Calculated properties

PBE0-D3(BJ)/SMD//B3LYP-D4 with no outer waters gives the aqueous conversion of [Cd(C2H3O2)(H2O)6]⁺ (pentagonal bipyramidal, singlet, ligand bound by 1 carboxyl O) to [Cd(C2H3O2)(H2O)5]⁺ (octahedral, singlet, ligand bound by 1 carboxyl O) (balanced by liquid water; ligand, in any protonation state: acetate) (remark: not checked against measurements) a standard Gibbs energy difference (products − reactants) at 25 °C of -16.1 kJ/mol.

ωB97M-V/SMD//B3LYP-D4 with 12 explicit outer waters and a learned potential's vibrations predicts that the aqueous conversion of [Zn(C2H2N3)(H2O)5]⁺ (octahedral, singlet, ligand bound by 1 ring N) to [Zn(C2H2N3)(H2O)4]⁺ (trigonal bipyramidal, singlet, ligand bound by 1 ring N) (balanced by liquid water; ligand, in any protonation state: 1,2,4-triazole) (remark: not checked against measurements; unsure by about 10 kJ/mol) has a standard Gibbs energy difference (products − reactants) at 25 °C of 5.0 kJ/mol.

ωB97M-V/SMD//B3LYP-D4 with no outer waters predicts that the aqueous conversion of [BF2(OH)(H2O)] (tetrahedral, singlet) to [BF2(OH)] (trigonal planar, singlet) (water in the balanced reaction taken as liquid) (remark: not checked against measurements) has a standard Gibbs energy difference (products − reactants) at 25 °C of 6.5 kJ/mol.

ωB97M-V/SMD//B3LYP-D4 with no outer waters gives the aqueous conversion of [Ru(C4H4O6)(H2O)3] (octahedral, singlet, ligand bound by 1 alcohol OH and 2 carboxyl O, protonated at alcohol O and coordinated alcohol O) to [Ru(C4H4O6)(H2O)5] (octahedral, singlet, ligand bound by 1 carboxyl O, protonated at alcohol O ×2) (balanced by liquid water; ligand, in any protonation state: L-tartrate) (remark: not checked against measurements) a standard Gibbs energy difference (products − reactants) at 25 °C of 6.9 kJ/mol.

PBE0-D3(BJ)/SMD//B3LYP-D4 with no outer waters predicts that the aqueous conversion of [Ga(C4H5O6)(H2O)5]²⁺ (octahedral, singlet, ligand bound by 1 carboxyl O, protonated at alcohol O ×2 and carboxyl O) to [Ga(C4H5O6)(H2O)4]²⁺ (octahedral, singlet, ligand bound by 1 alcohol OH and 1 carboxyl O, protonated at alcohol O, carboxyl O and coordinated alcohol O) (balanced by liquid water; ligand, in any protonation state: L-tartrate) (remark: not checked against measurements) has a standard Gibbs energy difference (products − reactants) at 25 °C of 6.4 kJ/mol.

ωB97M-V/SMD//B3LYP-D4 with no outer waters predicts that the aqueous conversion of [In(C2H3N3)(OH)(H2O)4]²⁺ (octahedral, singlet, ligand bound by 1 ring N, protonated at ring N) to [In(C2H2N3)(H2O)6]²⁺ (pentagonal bipyramidal, singlet, ligand bound by 1 ring N) (balanced by liquid water; ligand, in any protonation state: 1,2,3-triazole) (remark: not checked against measurements) has a standard Gibbs energy difference (products − reactants) at 25 °C of 27.1 kJ/mol.

LC-ωPBE-D3(BJ)/SMD//B3LYP-D4 with no outer waters predicts that the aqueous conversion of [Ru(C2H5O7P2)(OH)(H2O)3]⁻ (octahedral, doublet, ligand bound by 2 phosphoryl O, protonated at alcohol O and phosphoryl O) to [Ru(C2H4O7P2)(H2O)3]⁻ (octahedral, doublet, ligand bound by 1 alcohol O and 2 phosphoryl O, protonated at phosphoryl O) (balanced by liquid water; ligand, in any protonation state: 1-hydroxyethane-1,1-diphosphonate) (remark: not checked against measurements) has a standard Gibbs energy difference (products − reactants) at 25 °C of 6.0 kJ/mol.

LC-ωPBE-D3(BJ)/SMD//B3LYP-D4 with no outer waters gives the aqueous conversion of [Co(C3H2O4)2(H2O)2]²⁻ (octahedral, quartet, ligand bound by 4 carboxyl O) to [Co(C3H2O4)2]²⁻ (tetrahedral, quartet, ligand bound by 4 carboxyl O) (balanced by liquid water; ligand, in any protonation state: malonate) (remark: not checked against measurements) a standard Gibbs energy difference (products − reactants) at 25 °C of -4.2 kJ/mol.

ωB97M-V/SMD//B3LYP-D4 with no outer waters gives the aqueous conversion of [Sn(NH3)(H2O)5]²⁺ (distorted pentagonal pyramidal, singlet) to [Sn(NH3)(H2O)3]²⁺ (seesaw, singlet) (water in the balanced reaction taken as liquid) (remark: not checked against measurements) a standard Gibbs energy difference (products − reactants) at 25 °C of -6.6 kJ/mol.

r2SCAN-D4/SMD//B3LYP-D4 with no outer waters gives the aqueous conversion of [In(C6H4O2)2(H2O)2]⁻ (octahedral, singlet, ligand bound by 4 phenolic O) to [In(C6H4O2)2(H2O)]⁻ (square pyramidal, singlet, ligand bound by 4 phenolic O) (balanced by liquid water; ligand, in any protonation state: catecholate) (remark: not checked against measurements) a standard Gibbs energy difference (products − reactants) at 25 °C of 10.7 kJ/mol.

LC-ωPBE-D3(BJ)/SMD//B3LYP-D4 with no outer waters predicts that the aqueous conversion of [Ga(OH)2(H2O)4]⁺ (octahedral, singlet) to [Ga(OH)2(H2O)2]⁺ (tetrahedral, singlet) (water in the balanced reaction taken as liquid) (remark: not checked against measurements) has a standard Gibbs energy difference (products − reactants) at 25 °C of 0.8 kJ/mol.

ωB97M-V/SMD//B3LYP-D4 with 12 explicit outer waters and a learned potential's vibrations gives the aqueous conversion of [In(C2H3N)(H2O)5]³⁺ (octahedral, singlet, ligand bound by 1 N) to [In(C2H3N)(H2O)6]³⁺ (capped trigonal prismatic, singlet, ligand bound by 1 N) (balanced by liquid water; ligand, in any protonation state: acetonitrile) (remark: not checked against measurements; unsure by about 10 kJ/mol) a standard Gibbs energy difference (products − reactants) at 25 °C of 3.0 kJ/mol.